DFT results

According to DFT-HSE06, GaAl2P3 (I-4m2) has a calculated energy band gap of 2.28 eV.